Calculated properties

1. LaCuGa₃ [I4mm, tetragonal], Co_{Cu} defect, 1 out of 5: r²SCAN+rVV10 (remark: doubtful: it includes the strain energy of another functional's geometry) substitution energy 0.52 eV
2. InGaSe₂ [P-3m1, trigonal], Zn_{Ga} defect, biaxial ε_∥ = -1.2% on (0001), doping level 1/8: SevenNet-l3i5 (machine-learned potential) (remark: doubtful: it includes the strain energy of another functional's geometry) substitution energy 0.62 eV
3. rock-salt CsF [Fm-3m], Rb substituting for Cs, 1 in 16: rev-vdW-DF2 (remark: doubtful: it includes the strain energy of another functional's geometry) substitution energy 0.03 eV
4. CdSnSb₂ [R3m, rhombohedral], Ga_{Sn} defect, 1 out of 7: PBEsol substitution energy -0.16 eV
5. marcasite-type ruthenium diarsenide, Mn_{Ru} defect, 1 out of 8: PET-OMat-S+D3(BJ) (machine-learned potential) substitution energy 0.48 eV
6. wurtzite aluminium phosphide, Ga_{Al} defect, 1 out of 18: MACE-MPA-0 (machine-learned potential) substitution energy 0.43 eV
7. lead difluoride [Fm-3m, cubic], Ba_{Pb} defect, 1 out of 8: r2SCAN substitution energy -4.81 eV
8. Hg₄Te₃Se [P-43m, cubic], As_{Se} defect, 1 out of 4: vdW-DF-cx (remark: doubtful: it includes the strain energy of another functional's geometry) substitution energy 1.05 eV
9. Mo6IrPt [Pm-3], Ni substituting for Pt, 1 in 4: PBE substitution energy 0.45 eV
10. Ge₂Si [I-4m2, tetragonal], Sn_{Ge} defect (next to 4 Ge), 1 out of 20: PBEsol substitution energy 0.27 eV
11. In₃GaSbP₃ [R3m, rhombohedral], Sn_{Ga} defect, 1 out of 4: r2SCAN substitution energy 1.24 eV
12. SnSiO4 [Cmmm], F substituting for O (3-fold site), 1 in 16: SevenNet-0 (machine-learned potential) substitution energy 0.85 eV
13. CuPt-ordered InGaAs₂ [R3m, rhombohedral], Ge_{In} defect, 1 out of 7: PBE substitution energy 0.79 eV
14. Zr₃VC₄ [Pm-3m, cubic], Mo_{V} defect, 1 out of 4: PET-MAD-S 1.6 (machine-learned potential) substitution energy 0.43 eV
15. 4H-germanium, Sb_{Ge} defect (site 2 of 2), 1 out of 32: PBE (remark: doubtful) substitution energy 0.47 eV
16. HfSSe [P3m1, trigonal], P_{S} defect, biaxial ε_∥ = +1.5% on (0001), doping level 1/9: PBE (remark: doubtful: it includes the strain energy of another functional's geometry) substitution energy 2.41 eV
17. MgZnO₂ [R-3m, rhombohedral], Al_{Zn} defect, 1 out of 8: r2SCAN substitution energy -1.18 eV
18. CrPtSe₄ [P-3m1, trigonal], Br_{Se} defect (next to 3 Cr), 1 out of 16: rev-vdW-DF2 substitution energy -0.69 eV
19. CdInAlO₄ [Imma, orthorhombic], Ga_{Cd} defect, 1 out of 4: PBEsol substitution energy -0.29 eV
20. PbSnSSe [Pmm2, orthorhombic], Bi_{Se} defect, 1 out of 8: PBEsol (remark: doubtful: it includes the strain energy of another functional's geometry) substitution energy 1.73 eV
21. LaPdCu4 [R3m], Au substituting for Pd, 1 in 4: PBEsol substitution energy 0.33 eV
22. TaNbCN [Pm, monoclinic], Zr_{Nb} defect (site 3 of 3), 1 out of 6: PBE (remark: doubtful: it includes the strain energy of another functional's geometry) substitution energy -1.34 eV
23. MgZn₃O₄ [P3m1, trigonal], Ga_{Zn} defect (site 2 of 3), biaxial ε_∥ = -2% on (0001), doping level 1/12: PBE (remark: doubtful: it includes the strain energy of another functional's geometry) substitution energy 0.21 eV
24. α-germanium(IV) nitride, O_{N} defect (site 3 of 4), 1 out of 16: PBE (remark: doubtful: it includes the strain energy of another functional's geometry) substitution energy -0.52 eV
25. YPtSb [F-43m], Sc substituting for Y, 1 in 8: PW91 (remark: doubtful: it includes the strain energy of another functional's geometry) substitution energy 0.25 eV
26. Co2FeSi [Fm-3m], V substituting for Fe, 1 in 8: PBEsol substitution energy -0.11 eV
27. Ge₃Si₇ [Cm, monoclinic], Sb_{Ge} defect (site 2 of 2), 1 out of 9: PBEsol (remark: doubtful: it includes the strain energy of another functional's geometry) substitution energy 0.94 eV
28. Sn6C5Ge [P3m1], B substituting for C (site 5 of 5), 1 in 15: PET-MAD-S 1.6 (machine-learned potential) (remark: doubtful: it includes the strain energy of another functional's geometry) substitution energy -0.02 eV
29. Ge₂SbAuTe₅ [P3m1, trigonal], Pb_{Sb} defect, 1 out of 4: rev-vdW-DF2 substitution energy -0.43 eV
30. rhombohedral caesium germanium bromide, Bi_{Ge} defect, 1 out of 7: PBEsol substitution energy 0.79 eV
31. Li₂TaNbO₆ [R3, rhombohedral], Sn_{Nb} defect, 1 out of 4: PBE (remark: doubtful: it includes the strain energy of another functional's geometry) substitution energy 7.17 eV
32. Ge₂Si₃ [C2/m, monoclinic], Mg_{Si} defect (site 2 of 3), 1 out of 18: PBE substitution energy 1.90 eV